r2SCAN+rVV10//rev-vdW-DF2 predicts that splitting of RhCl(CO)2* into RhCl(CO)* and CO* on the (211) face of rhodium with preadsorbed boron at 10.3 × 10¹⁴ cm⁻² (periodic surface cell of 1.07 square nanometres) (remark: the same calculation in rev-vdW-DF2 missed its lab check on clean surfaces' barriers; the slab's lower magnetic state isn't used) has an energy of the transition state relative to the gas-phase reactant of -4.30 eV and an energy of the transition state less that on the clean surface, both relative to the gas of 0.58 eV. rev-vdW-DF2 predicts that an ordered monolayer of the phosphonic acid C4H11O3P (R-PO(OH)2 → RPO3H* + H*, R = butyl, H* on a surface anion) on bare tetragonal SrTiO3(001), TiO2-ended (4.95 molecules per nm², 3 per cell) (remark: this kind of calculation missed its lab check; such tilts were far too large; a proton has passed between the heads, so the equation gives their average form) has a mean tilt of the tails from the surface normal of 29 degrees. CCSD(T) with measured sublimation enthalpies predicts that the reaction Ni(Me-amd)2(g) + 15/2 O2(g) → Ni(s) + 4 CO2(g) + 4 HCN(g) + 7 H2O(g) (Me-amd: N,N'-dimethylacetamidinate) has a reaction enthalpy at 298 K of -29.60 eV. HSE06 predicts that C on O's site next to F on O's site in alpha-Al2O3 in R-3c (charge +1, spin 1, about C1 symmetry, nucleus: C with 4 Al at 1.93 to 2.10 Å, part of the defect and with the most spin) (remark: the ground state is unsure) has a principal ¹³C hyperfine value (smallest in size) of -48.9 MHz, a principal ¹³C hyperfine value (middle in size) of 50.7 MHz, a principal ¹³C hyperfine value (largest in size) of 58.9 MHz and a core-polarization part of the isotropic ¹³C hyperfine coupling of -77.4 MHz. r2SCAN+rVV10 on rev-vdW-DF2 geometries predicts that an ordered monolayer of the thiol C6HF5S (R-SH → RS* + ½ H2, R = pentafluorophenyl) on pristine (100) facet of Cu (remark: not checked against measurements; without the metal adatoms that real thiolates bind; a small difference, which magnifies errors) has a reaction energy per added molecule (on going from 2.63 to 3.16 per nm², negative if favourable) of -2.3 eV and a reaction energy per added molecule (on going from 3.16 to 3.94 per nm², negative if favourable) of -2.5 eV. ωB97X-D3(BJ) gives the complex formed between RuF₅ and GeH₃ prior to the gas-phase abstraction yielding RuF₄ and GeH₃F (quintet) a Ru-F distance (bond that the reaction breaks) of 1.86 Å, a Ru-F Mayer bond order (bond that the reaction breaks) of 0.78, a Ge-F distance (bond that the reaction forms) of 2.77 Å and a Ge-F Mayer bond order (bond that the reaction forms) of 0.04. HSE06 predicts that Pt in an interstitial position (Ptᵢ) in orthorhombic Sb₂S₃ has a distance from the Pt atom to its nearest neighbour, S (charge +4) of 2.40 Å, a distance from the Pt atom to its nearest neighbour, S (charge +2) of 2.34 Å, a distance from the Pt atom to its nearest neighbour, S (charge 0) of 2.20 Å and a distance from the Pt atom to its nearest neighbour, S (charge -2) of 2.41 Å. LAK on r2SCAN geometries gives an O atom (bonded to 1 In and 3 Zn; to 2 In and 2 Zn without the defect; 3.86 Å from the defect) at interstitial H (charge -1; as a hydroxyl; nearest metals Zn at 2.4 Å, Zn at 2.9 Å, In at 2.9 Å, Zn at 2.9 Å and In at 3.0 Å) in amorphous In-Zn mixed oxide with a molar In-to-Zn ratio of 1:3 (remark: such values missed their lab check; a learned potential made the glass; it may ionize in a larger cell; metals trap two of the electrons, and in HSE06 such forms are almost never as stable as charge +1; includes a lasting rearrangement of the glass; the sign means little, as η is near 1) a quadrupole coupling C_Q of ¹⁷O of 2.81 MHz. r2SCAN gives phosphorus at the Σ3 (110) twist boundary in body-centered cubic molybdenum (solute on the Mo site 1.2 Å away from the interface plane, boundary area of 0.84 nm² per solute atom) (remark: this method missed its lab check) a segregation energy from a substitutional site in bulk Mo (negative if bound) of -0.43 eV. DD-RSH-CAM predicts that Re on Zr's site in monoclinic ZrO2 in P21/c (remark: spin-orbit coupling matters here, and is left out; less sure for a partly filled d or f shell) has a transition level above valence band (-1/-3) of 5.70 eV and a transition level below conduction band (-1/-3) of 0.63 eV. LAK on r2SCAN geometries predicts that an In atom (bonded to 6 O at 2.10 to 2.50 Å) in amorphous mixed oxide of indium, gallium and zinc in the atomic proportions 10:1:1 (defect-free, melt-quenched sample 5) (remark: such values missed their lab check, which had only other elements; a learned potential made the glass) has a quadrupole coupling C_Q of ¹¹⁵In of -217 MHz. RPBE on r2SCAN geometries gives vacancy-assisted Ag migration in V₂N in P3̄1m, trigonal (replacing vanadium, with a vanadium-site vacancy as its partner) (remark: the same calculation in r2SCAN missed its lab check) an activation energy of diffusion at a fixed vacancy concentration of 2.24 eV. RPBE//r2SCAN+rVV10 predicts that the etch step (*O)3SiF + HCl(g) + H2O(g) → (*O)2SiClF + *OH + H2O(g) (HCl breaking the Si-O back bond, with H2O as the proton's relay) on low-cristobalite SiO₂(101) carrying 4.9 single silanol (≡Si–OH) sites per nm² (periodic slab with a lateral area of 1.63 nm²) (remark: not checked against measurements; a proton is already shared or passed in the adsorbed state) has a co-adsorption energy of both molecules before reaction (negative if bound) of -0.44 eV. PBEsol predicts that Ag randomly substituted for Ti in TiSi₂ in Fddd, orthorhombic (36% of Ti sites, equivalent to 11.9 per 100 total lattice sites) has a typical distance from Ag to the nearest Ag of 3.29 Å, a typical distance from Ag to the nearest Ti of 3.09 Å, a typical distance from Ag to the nearest Si of 2.55 Å, a typical distance from Ti to the nearest Ti of 3.22 Å, a typical distance from Ti to the nearest Si of 2.54 Å and a typical distance from Si to the nearest Si of 2.48 Å. PBEsol on HSE06 geometries predicts that the Li–vacancy complex (LiGa–VO) in monoclinic Ga₂O₃ (charge +1, spin 1/2, on the Ga site with 4 O at a mean 1.84 Å and the O site with 3 Ga at a mean 1.91 Å, about C1 symmetry, nucleus: Ga with 4 O at 1.83 to 1.86 Å, 3.32 Å from the atom with the most spin) (remark: the isotropic part lacks core polarization) has an isotropic ⁶⁹Ga hyperfine coupling a of -21.5 MHz and an axial ⁶⁹Ga hyperfine coupling b (A∥ = a + 2b) of 0.70 MHz. PBEsol on r2SCAN+rVV10 geometries predicts that a shorted capacitor of wurtzite Al0.67Sc0.33N (0001) on Ti-ended TiN(111) and under W(110) (8 cation planes thick, ordered alloy with zigzag chains of the rarer cation, rock-salt TiN and bcc W strained to fit the film, abrupt single-domain model, at the bottom electrode) (remark: the same calculation in r2SCAN+rVV10 missed its lab check; the bottom electrode is strained by up to 5.6%; includes any change in the interface's bonding) has a change in the electron barrier on polarization switching (pointing away from the electrode minus toward it) of -1.00 eV. CCSD(T) with measured sublimation enthalpies predicts that the reaction Ir(hfac)(CO)2(g) + 1/2 Si2H6(g) → Ir(s) + SiH3OC(CF3)(CHC(CF3)(O))(g) + 2 CO(g) (hfac: hexafluoroacetylacetonate) has a reaction enthalpy at 298 K of 0.32 eV. r2SCAN molecular dynamics predicts that the recoil ejection of Pd from the surface of bare Pd(111) (kick along the outward normal to the Pd atom, which has 9 Pd-Pd bonds to the surface and is outermost, 0.79 nm² cell at 0 K, one trajectory after a recoil of 5.729 eV) has a kinetic energy of the Pd along the normal (at 16.53 fs) of 5.33 eV, a kinetic energy of the Pd along the normal (at 34.39 fs) of 4.62 eV, a kinetic energy of the Pd along the normal (at 50.47 fs) of 3.87 eV, a kinetic energy of the Pd along the normal (at 72.13 fs) of 2.84 eV, a kinetic energy of the Pd along the normal (at 97.93 fs) of 1.91 eV and a kinetic energy of the Pd along the normal (at 124.03 fs) of 1.31 eV. r2SCAN predicts that an O atom (bonded to 2 In and 1 Zn; 2.96 Å from the defect) at interstitial H (charge -1; as H on metal; nearest metals In at 1.8 Å, Zn at 1.9 Å, In at 2.8 Å, Zn at 2.9 Å and In at 2.9 Å) in amorphous In-Zn mixed oxide with a molar In-to-Zn ratio of 5:1 (remark: such values missed their lab check; a learned potential made the glass; usually not the lowest form at this charge) has a quadrupole coupling C_Q of ¹⁷O of 4.87 MHz and a field-gradient asymmetry η of 0.38. r2SCAN on HSE06 geometries predicts that Ti on Hf's site next to a vacancy of Si in HfSiO4 in I41/amd (charge -3, spin 1/2, about Cs symmetry, nucleus: Hf with 8 O at 2.05 to 2.27 Å, 2.05 Å from the atom with the most spin) has a net spin on the atom (in its Voronoi cell) of -0.005 electrons. r2SCAN+rVV10 predicts that polar orthorhombic HfO₂ (space group Pca2_1) with 3.12% of the cations replaced by Ca and 3.12% by W (no applied stress, one quasirandom Hf₃₀CaWO₆₄ supercell, single-domain homogeneous reversal by way of the T phase (P4_2/nmc)) (remark: not checked against measurements; probably an upper bound) has a switching barrier of 68.1 meV per formula unit. r2SCAN+rVV10 predicts that one Ar atom in Y₂O₃ glass (at one cell's bottleneck, in a ring of 5 Y and 5 O atoms, centred 1.91 Å from the nearest atom of the undisturbed glass, closest contact Ar to O 2.38 Å, at the transition state) (remark: a learned potential made the glass; bonds of the glass change) has a harmonic wavenumber of the guest with the glass held still (highest mode) of 330 cm-1 and a harmonic wavenumber of the guest with the glass held still (2nd highest mode) of 220 cm-1. HSE06 predicts that the Ca–H complex (Ca_Hf–Hᵢ) in monoclinic HfO₂ in P2₁/c, monoclinic (most stable geometry for each charge state) (remark: the pair may not be bound; it may have changed its form; not checked against measurements) has a transition level above the valence band top at -2% biaxial strain in the (001) plane (-1/-3) of 4.649 eV. HSE06 gives V_As close to the interface of Al₂O₃ and As-terminated GaAs(001) (3.6 Å into the GaAs from interface 1, the upper As-terminated (001) face of GaAs against Al2O3, at a site bonded to 4 Ga) (remark: one site in one model; the defect moves or rebonds away from this site; not converged with the cell's size; this method missed its lab check) a transition level above valence band of GaAs (-1/-3) of 1.11 eV, a transition level below conduction band of GaAs (-1/-3) of 0.14 eV, a transition level above valence band of amorphous Al2O3 (-1/-3) of 5.07 eV and a transition level below conduction band of amorphous Al2O3 (-1/-3) of 0.37 eV.